DFT results

## MnFe4Co in P3m1, (11-20) surface, 4.9 Å film
PBEsol results
remark: doubtful: the cells may differ in a second way, such as a distortion that only some of them made, so their differences needn't come from the stated change
work function Φ: 4.18 eV

## S1 Y1, (001)-oriented film, thickness ≈ 11 Å
HSE12s results
remark: doubtful: this k-mesh is coarse for a metal
work function Φ: 2.06 eV

## Mg4ZrAg5 in P4/mmm, (110) surface, 8.9 Å film
HSE12s results
work function Φ: 3.94 eV

## CoCu5Al4 in C2/m, (010) surface, 7.9 Å film
PBEsol results
work function Φ: 4.74 eV

## Co1 Ir1 Zn1 Zr1(110) surface in F$\bar{4}$3m, #216, t$_{film}$ = 6.5 Å
MS-PBEl results
work function Φ: 4.21 eV

## Cr4Ga in I4/m, (110) surface, 9.0 Å film
r2SCAN results
work function Φ: 3.94 eV

## As1 S5 Sc6(010) surface in C2/m, #12, t$_{film}$ = 5.5 Å
BEEF-vdW results
work function Φ: 3.18 eV

## PdNi2P in Cmcm, (010) surface, 8.3 Å film
HSE03 results
work function Φ: 4.72 eV

## Au4 Ca5 In1(110) surface in P4/mmm, #123, t$_{film}$ = 10.1 Å
HSE12s results
work function Φ: 2.91 eV

## Pd1 Se2 Sn1(11$\bar{2}$0) surface in R$\bar{3}$m, #166, t$_{film}$ = 7.9 Å
HSE06 results
work function Φ: 4.60 eV

## Sc4Ir3Ag in R-3m, (11-20) surface, 11.4 Å film
HSE06 results
work function Φ: 3.91 eV

## Ag3 Al1(11$\bar{2}$0) surface in R$\bar{3}$m, #166, t$_{film}$ = 5.8 Å
SG4 results
work function Φ: 4.00 eV

## TiNb4C4 in I4/m, (001) surface, 8.9 Å film
r²SCAN+SOC results
work function Φ: 3.74 eV

## Al1 Co5 Ga4(110) surface in P4/mmm, #123, t$_{film}$ = 8.0 Å
HSEsol results
work function Φ: 4.88 eV

## Nb4O5 in P42/nmc, (001) surface, 4.8 Å film
r²SCAN+SOC results
work function Φ: 4.20 eV

## Mg1 Zn1 Zr4(110) surface in P4/mmm, #123, t$_{film}$ = 6.6 Å
r2SCAN results
work function Φ: 3.79 eV